Relaxed structures from a DFT study of interstitial H in amorphous In-Y oxide (In:Y = 5:1)

They can include metastable forms and reference structures, such as a clean host or a free molecule. Learned potentials proposed many of the starting structures, and made any amorphous part.

A periodic cell (HIn50O90Y10, charge -1), relaxed in r2SCAN:
151
Lattice="12.6738 0 0 0 12.6738 0 0 0 12.6738" pbc="T T T"
In 11.101 11.67 0.029
In 1.924 3.14 0.114
O 5.244 1.292 0.299
In 11.014 8.426 0.297
In 10.598 5.335 0.658
O 0.502 11.133 0.664
O 4.088 6.746 0.81
O 8.58 1.951 0.888
O 6.111 4.198 1.055
O 7.199 7.406 1.102
O 9.962 10.126 1.154
In 1.226 0.324 1.301
In 10.658 1.964 1.265
O 0.073 4.857 1.32
Y 7.715 9.681 1.337
O 0.376 2.246 1.369
O 5.472 9.553 1.368
In 1.962 7.41 1.458
In 4.242 4.788 1.744
H 0.322 5.716 1.692
O 2.557 9.447 1.697
O 10.257 7.14 1.831
O 12.596 8.32 1.83
O 7.791 11.938 1.824
O 10.865 0.003 1.914
O 9.155 4.707 2.149
O 3.146 12.559 2.065
O 2.954 3.159 2.172
In 7.567 3.269 2.178
In 4.313 1.509 2.382
In 5.324 7.659 2.351
In 8.401 6.67 2.689
Y 4.136 10.702 2.732
Y 0.787 10.097 2.941
O 6.2 1.894 2.989
In 0.483 3.573 3.115
In 9.777 11.047 3.068
O 0.527 12.325 3.214
O 10.996 2.633 3.265
O 4.386 5.989 3.414
O 8.217 9.659 3.505
In 7.345 0.29 3.595
O 6.766 7.128 3.824
Y 11.577 7.494 3.774
O 11.899 5.136 3.92
In 11.629 0.809 4.026
O 11.388 9.896 4.019
In 2.372 6.478 4.085
O 5.799 11.567 4.052
In 9.933 4.305 4.191
O 4.771 8.98 4.229
O 8.041 3.471 4.261
O 2.478 10.809 4.326
O 9.458 0.058 4.364
O 9.581 6.552 4.419
O 1.306 8.332 4.443
O 0.92 2.046 4.471
O 3.814 1.086 4.706
In 1.885 0.094 4.867
O 1.65 4.672 4.869
In 6.728 9.6 4.977
O 4.861 4.067 5.545
Y 5.59 6.249 5.464
O 7.008 1.046 5.629
Y 2.885 2.999 5.627
In 3.013 9.16 5.659
O 3.491 6.981 5.825
O 12.377 12.492 5.762
In 6.732 3.181 5.874
O 11.896 7.103 5.925
In 5.081 12.398 5.907
In 12.425 5.038 6.019
In 11.497 10.62 5.974
O 10.247 4.615 6.332
O 9.497 10.772 6.312
In 9.01 6.496 6.399
In 8.639 0.031 6.514
O 7.334 5.267 6.527
O 7.377 8.217 6.486
O 6.713 11.063 6.631
O 3.702 10.84 6.806
O 2.014 1.09 6.852
O 12.405 3.187 7.188
O 10.286 1.224 7.38
In 12.59 1.056 7.484
In 0.284 7.831 7.508
O 12.617 9.889 7.467
O 0.96 5.783 7.687
In 8.773 9.382 7.661
O 2.857 3.647 7.845
O 2.358 8.486 7.753
O 5.053 0.527 7.871
Y 3.16 6.151 7.865
O 9.836 7.591 7.937
O 6.629 3.123 7.995
O 5.314 6.479 8.018
In 10.367 3.381 8.073
In 3.262 1.581 8.537
O 7.965 0.116 8.576
In 6.904 5.063 8.711
In 2.853 10.401 8.703
In 6.159 11.357 8.692
In 0.967 3.953 8.805
In 6.075 8.11 9.042
O 9.97 10.536 9.091
O 12.079 12.282 9.068
O 8.958 4.515 9.191
O 7.427 9.717 9.245
In 6.423 1.537 9.258
In 9.98 0.111 9.401
O 0.801 1.909 9.403
O 12.195 7.811 9.489
O 4.768 9.848 9.465
In 12.003 10.008 9.508
O 11.673 4.647 9.552
O 7.698 6.846 9.601
O 2.857 12.467 9.593
O 10.236 2.162 9.94
Y 10.034 6.533 9.938
O 2.751 6.185 9.988
O 4.488 2.144 10.222
O 1.301 10.457 10.282
In 0.954 0.033 10.517
O 5.989 12.43 10.563
Y 0.656 6.412 10.791
In 12.023 2.724 10.931
O 5.971 5.067 10.86
In 8.905 10.09 10.863
O 7.282 2.251 11.092
In 8.949 3.437 11.106
O 0.979 4.072 11.179
O 5.552 7.833 11.173
In 4.083 0.312 11.421
In 4.175 6.166 11.435
O 9.361 12.19 11.422
O 11.287 9.953 11.492
O 9.114 8.162 11.606
In 5.288 9.828 11.747
In 7.375 6.722 11.761
O 12.096 0.721 11.851
In 5.49 3.214 11.873
O 8.967 5.367 11.866
O 11.467 6.623 11.909
O 2.188 1.074 12.142
O 1.674 7.852 12.104
O 7.207 10.566 12.073
O 3.667 10.996 12.106
In 1.868 9.922 12.298
O 10.726 3.393 12.441
O 3.65 4.251 12.385
Y 7.428 0.27 12.488

A periodic cell (HIn50O90Y10, charge -1), relaxed in HSE06:
151
Lattice="12.6738 0 0 0 12.6738 0 0 0 12.6738" pbc="T T T"
In 11.117 11.669 0.028
In 1.95 3.112 0.091
O 5.256 1.278 0.268
In 11.008 8.421 0.306
In 10.587 5.323 0.651
O 0.517 11.157 0.667
O 4.1 6.739 0.797
O 8.565 1.931 0.926
O 6.093 4.156 1.071
O 7.222 7.431 1.091
O 9.94 10.121 1.156
In 1.259 0.326 1.315
In 10.63 1.955 1.269
O 0.031 4.858 1.345
O 0.408 2.241 1.363
O 5.454 9.543 1.385
Y 7.686 9.72 1.367
In 1.949 7.431 1.466
In 4.235 4.79 1.725
H 0.289 5.709 1.716
O 2.545 9.463 1.699
O 10.257 7.122 1.824
O 7.756 11.943 1.815
O 12.574 8.341 1.856
O 10.867 12.672 1.899
O 3 3.135 2.123
O 9.144 4.7 2.149
O 3.179 12.559 2.067
In 7.559 3.259 2.194
In 4.348 1.506 2.327
In 5.331 7.644 2.343
In 8.404 6.66 2.675
Y 4.13 10.694 2.762
O 6.21 1.861 2.986
Y 0.79 10.095 2.954
In 0.454 3.562 3.108
In 9.791 11.029 3.067
O 0.538 12.324 3.217
O 10.989 2.616 3.258
O 4.356 5.986 3.395
O 8.196 9.691 3.52
In 7.343 0.264 3.604
O 6.75 7.045 3.79
Y 11.567 7.482 3.771
O 11.881 5.116 3.932
In 11.638 0.8 4.007
O 11.387 9.901 4.042
In 2.361 6.477 4.085
O 5.788 11.572 4.067
In 9.925 4.305 4.193
O 4.794 8.98 4.244
O 9.464 0.031 4.347
O 8.035 3.483 4.268
O 2.479 10.824 4.326
O 9.578 6.558 4.411
O 1.347 8.348 4.437
O 0.922 2.048 4.454
O 3.804 1.08 4.75
O 1.646 4.667 4.843
In 1.887 0.105 4.873
In 6.725 9.624 5.004
Y 5.557 6.199 5.428
O 4.871 4.035 5.526
O 7.04 1.045 5.631
Y 2.877 3.001 5.631
In 3.013 9.165 5.652
O 3.496 6.981 5.821
O 12.359 12.509 5.757
In 6.736 3.174 5.881
O 11.947 7.091 5.9
In 5.067 12.395 5.918
In 12.431 5.035 6.011
In 11.484 10.649 5.982
O 10.241 4.624 6.328
In 8.982 6.505 6.38
O 9.499 10.81 6.37
In 8.664 0.065 6.522
O 7.31 5.283 6.528
O 7.453 8.247 6.455
O 6.658 11.061 6.642
O 3.659 10.836 6.809
O 1.989 1.09 6.857
O 12.402 3.201 7.181
O 10.29 1.25 7.384
In 12.581 1.069 7.482
In 0.252 7.819 7.522
O 12.544 9.857 7.474
O 0.978 5.78 7.683
In 8.812 9.372 7.68
O 2.85 3.616 7.847
O 2.331 8.493 7.759
O 5.061 0.533 7.871
Y 3.139 6.272 7.895
O 9.844 7.565 7.922
O 6.653 3.128 7.999
O 5.304 6.503 8.04
In 10.38 3.4 8.07
In 3.277 1.579 8.521
O 7.982 0.122 8.575
In 6.903 5.074 8.701
In 2.868 10.407 8.713
In 6.183 11.357 8.699
In 0.972 3.952 8.792
In 6.083 8.116 9.067
O 9.979 10.524 9.132
O 12.073 12.287 9.053
O 8.965 4.527 9.178
O 7.44 9.711 9.233
In 6.433 1.539 9.255
In 9.99 0.115 9.415
O 0.765 1.925 9.406
O 12.2 7.799 9.502
O 4.781 9.85 9.456
In 12.007 10.002 9.527
O 11.687 4.637 9.553
O 7.697 6.843 9.6
O 2.848 12.485 9.585
O 10.235 2.171 9.933
Y 10.036 6.539 9.934
O 2.751 6.222 10.021
O 4.506 2.134 10.214
O 1.305 10.472 10.268
In 0.948 0.05 10.497
O 6.004 12.437 10.548
Y 0.655 6.412 10.822
In 12.016 2.732 10.933
O 5.984 5.067 10.867
In 8.895 10.092 10.877
O 7.296 2.261 11.089
In 8.952 3.453 11.071
O 0.974 4.067 11.199
O 5.565 7.834 11.181
In 4.092 0.303 11.396
In 4.2 6.148 11.432
O 9.365 12.178 11.428
O 11.321 9.948 11.521
O 9.137 8.159 11.565
O 12.092 0.714 11.819
In 7.399 6.74 11.757
In 5.285 9.81 11.771
In 5.501 3.209 11.865
O 8.967 5.364 11.856
O 11.46 6.619 11.916
O 2.203 1.056 12.137
O 1.629 7.88 12.128
O 7.196 10.554 12.076
O 3.667 10.978 12.059
In 1.857 9.94 12.298
O 10.705 3.374 12.444
O 3.663 4.241 12.364
Y 7.433 0.278 12.489

A periodic cell (HIn50O90Y10, charge -1), relaxed in r2SCAN:
151
Lattice="12.6738 0 0 0 12.6738 0 0 0 12.6738" pbc="T T T"
In 1.806 3.285 0.002
In 11.082 11.658 0.001
O 5.231 1.261 0.298
In 11.016 8.423 0.286
O 8.631 2.093 0.615
In 10.397 5.42 0.569
O 0.49 11.172 0.633
O 4.005 6.707 0.842
O 5.999 4.169 1.08
O 7.171 7.387 1.092
O 9.935 10.104 1.131
In 10.724 1.962 1.158
In 1.229 0.371 1.297
O 0.409 2.335 1.397
O 1.583 4.944 1.411
O 5.438 9.531 1.378
Y 7.666 9.717 1.39
In 1.843 7.229 1.453
O 2.489 9.405 1.716
In 4.052 4.744 1.777
O 10.212 7.157 1.82
O 12.589 8.267 1.839
O 7.788 11.993 1.755
O 10.846 0.004 1.859
In 7.538 3.253 2.079
O 9.08 4.734 2.059
O 3.131 12.561 2.075
In 5.279 7.619 2.338
In 4.38 1.452 2.42
In 8.344 6.664 2.7
Y 4.071 10.664 2.711
O 3.194 3.12 2.806
O 6.3 1.819 2.934
Y 0.754 10.075 2.948
In 0.873 3.714 3.026
In 9.827 11.081 3.026
O 10.798 2.548 3.172
O 0.5 12.34 3.194
O 4.571 5.903 3.48
O 8.193 9.849 3.541
In 7.386 0.227 3.608
O 11.979 5.062 3.741
Y 11.604 7.414 3.743
O 6.819 7.427 3.838
In 11.643 0.891 4.005
In 9.968 4.252 4.036
O 11.357 9.858 3.986
O 5.757 11.586 4.035
In 2.477 6.575 4.125
O 7.973 3.645 4.156
O 4.688 8.996 4.248
O 2.415 10.777 4.321
O 9.47 0.037 4.384
O 0.88 2.103 4.445
O 9.594 6.467 4.355
H 4.838 4.434 4.538
O 3.793 1.012 4.748
O 1.146 8.316 4.657
In 1.843 0.052 4.863
O 1.719 4.74 4.93
In 6.654 9.703 4.943
Y 2.797 2.905 5.545
O 4.905 4.088 5.456
O 7.035 1.114 5.615
Y 5.771 6.628 5.615
In 2.961 9.191 5.708
O 12.344 12.493 5.734
In 6.878 3.258 5.854
In 12.466 4.911 5.925
O 3.569 7.032 5.872
In 11.428 10.628 5.925
In 5.056 12.42 5.917
O 11.682 6.908 5.963
O 10.272 4.393 6.204
O 9.432 10.727 6.315
In 9.32 6.295 6.389
In 8.588 0.001 6.521
O 7.42 5.362 6.511
O 6.977 8.362 6.608
O 6.711 11.171 6.623
O 1.967 1.065 6.831
O 3.661 10.866 6.828
O 12.414 3.129 7.158
O 10.272 1.175 7.415
In 0.241 7.803 7.383
O 12.524 9.849 7.414
In 12.562 1.002 7.495
O 0.94 5.774 7.638
In 8.668 9.35 7.641
O 2.846 3.623 7.771
Y 3.146 6.101 7.835
O 2.294 8.489 7.756
O 5.008 0.533 7.878
O 6.514 3.179 7.917
O 9.718 7.575 7.911
O 5.299 6.428 8.026
In 10.343 3.318 8.072
In 3.208 1.57 8.532
O 7.92 0.145 8.586
In 0.947 3.944 8.746
In 6.895 5.074 8.722
In 2.809 10.397 8.728
In 6.126 11.37 8.701
In 6.024 8.122 8.996
O 9.931 10.495 9.075
O 12.055 12.254 9.105
In 6.361 1.572 9.2
O 8.915 4.467 9.157
O 7.386 9.727 9.259
In 9.938 0.069 9.4
O 0.772 1.893 9.393
O 11.587 4.596 9.447
O 12.13 7.779 9.403
O 4.734 9.85 9.453
In 11.976 9.973 9.472
O 7.66 6.867 9.595
O 2.802 12.464 9.607
Y 9.982 6.502 9.908
O 10.173 2.125 9.981
O 2.766 6.192 9.966
O 4.446 2.136 10.198
O 1.265 10.431 10.299
In 0.912 0.031 10.561
O 5.939 12.403 10.575
Y 0.664 6.473 10.711
In 11.981 2.763 10.849
O 5.948 5.067 10.866
In 8.889 10.04 10.862
O 7.201 2.236 11.015
O 0.938 4.147 11.01
In 8.909 3.348 11.187
O 5.495 7.835 11.162
In 4.038 0.322 11.428
O 9.341 12.147 11.403
In 4.148 6.135 11.46
O 11.279 9.93 11.476
O 9.138 8.096 11.569
In 7.312 6.737 11.736
In 5.266 9.841 11.722
O 8.884 5.335 11.779
O 12.036 0.798 11.893
In 5.468 3.197 11.881
O 11.494 6.583 11.919
O 2.142 1.135 12.135
O 1.624 7.823 12.113
O 7.199 10.523 12.079
O 3.636 10.992 12.12
In 1.852 9.886 12.336
Y 7.394 0.254 12.424
O 3.656 4.16 12.374
O 10.864 3.525 12.46

A periodic cell (HIn50O90Y10, charge -1), relaxed in HSE06:
151
Lattice="12.6738 0 0 0 12.6738 0 0 0 12.6738" pbc="T T T"
In 11.092 11.656 0
O 5.232 1.254 0.269
In 11.016 8.419 0.3
O 8.62 2.086 0.628
In 10.386 5.405 0.555
O 0.502 11.209 0.619
O 4.024 6.694 0.824
O 5.98 4.132 1.085
O 7.205 7.401 1.072
O 9.914 10.094 1.138
In 10.703 1.952 1.162
In 1.27 0.369 1.311
O 0.418 2.313 1.395
O 1.588 4.92 1.401
O 5.423 9.513 1.404
Y 7.64 9.759 1.409
In 1.853 7.253 1.484
O 2.482 9.443 1.726
O 7.738 11.999 1.737
In 4.036 4.741 1.764
O 10.237 7.128 1.812
O 10.838 12.668 1.847
O 12.579 8.293 1.862
In 7.532 3.252 2.082
O 9.073 4.733 2.057
O 3.172 12.551 2.078
In 5.308 7.582 2.308
In 4.408 1.454 2.367
O 3.201 3.088 2.736
In 8.37 6.668 2.685
Y 4.072 10.649 2.756
O 6.311 1.798 2.921
In 0.893 3.705 3.013
Y 0.765 10.069 2.982
In 9.844 11.062 3.031
O 10.78 2.522 3.173
O 0.516 12.34 3.198
O 4.569 5.893 3.465
O 8.178 9.879 3.546
In 7.388 0.216 3.608
O 11.978 5.033 3.742
Y 11.625 7.394 3.743
O 6.822 7.385 3.796
In 11.662 0.888 3.986
In 9.971 4.242 4.03
O 11.357 9.87 4.012
In 2.487 6.575 4.118
O 5.755 11.599 4.055
O 7.982 3.636 4.155
O 9.61 6.468 4.349
O 4.718 9.001 4.308
O 2.427 10.8 4.337
O 9.456 0.009 4.368
O 0.889 2.104 4.434
H 4.832 4.445 4.538
O 1.176 8.353 4.651
O 3.778 1.017 4.795
In 1.845 0.068 4.872
O 1.723 4.733 4.91
In 6.663 9.743 4.963
O 4.894 4.055 5.435
O 7.056 1.124 5.614
Y 2.786 2.908 5.567
Y 5.77 6.684 5.6
In 2.952 9.197 5.717
O 12.323 12.507 5.731
In 6.862 3.264 5.837
In 12.475 4.907 5.914
O 11.734 6.899 5.944
O 3.567 7.034 5.868
In 11.417 10.649 5.94
In 5.04 12.423 5.931
O 10.266 4.405 6.2
In 9.286 6.283 6.366
O 9.434 10.754 6.366
In 8.588 0.018 6.529
O 7.387 5.377 6.492
O 7.051 8.368 6.548
O 6.679 11.187 6.639
O 1.94 1.063 6.845
O 3.628 10.86 6.85
O 12.408 3.141 7.147
O 10.267 1.191 7.424
In 0.221 7.788 7.408
O 12.463 9.815 7.424
In 12.547 1.014 7.496
O 0.956 5.765 7.641
In 8.696 9.33 7.65
O 2.832 3.6 7.785
O 2.277 8.483 7.767
O 5.008 0.539 7.882
O 6.537 3.185 7.91
Y 3.129 6.189 7.86
O 9.722 7.542 7.887
O 5.296 6.474 8.031
In 10.344 3.326 8.066
In 3.212 1.567 8.525
O 7.929 0.15 8.589
In 0.939 3.944 8.742
In 6.894 5.086 8.698
In 2.82 10.397 8.748
In 6.144 11.372 8.713
In 6.027 8.126 9.042
O 8.912 4.474 9.138
O 9.936 10.474 9.108
O 12.044 12.253 9.094
In 6.362 1.58 9.192
O 7.394 9.718 9.238
In 9.941 0.068 9.41
O 0.728 1.904 9.394
O 11.58 4.574 9.443
O 12.139 7.764 9.423
O 4.745 9.854 9.455
In 11.978 9.967 9.492
O 7.657 6.86 9.591
O 2.785 12.482 9.609
Y 9.986 6.498 9.899
O 10.159 2.129 9.978
O 2.768 6.232 9.995
O 4.454 2.129 10.188
O 1.267 10.436 10.289
In 0.898 0.047 10.551
O 5.946 12.416 10.562
In 11.965 2.767 10.847
Y 0.671 6.481 10.757
O 5.955 5.069 10.867
In 8.88 10.035 10.872
O 7.2 2.249 11.008
O 0.925 4.148 11.014
In 8.902 3.355 11.156
O 5.507 7.834 11.176
In 4.039 0.319 11.408
O 9.34 12.129 11.405
In 4.167 6.114 11.46
O 9.154 8.089 11.533
O 11.304 9.923 11.504
In 7.333 6.744 11.728
O 8.887 5.326 11.763
In 5.257 9.823 11.751
O 12.019 0.791 11.856
In 5.465 3.193 11.873
O 11.487 6.578 11.928
O 2.148 1.133 12.136
O 7.184 10.507 12.073
O 3.632 10.977 12.074
O 1.597 7.847 12.156
In 1.842 9.904 12.348
Y 7.393 0.263 12.416
O 3.654 4.15 12.358
O 10.85 3.508 12.466
In 1.804 3.28 12.669
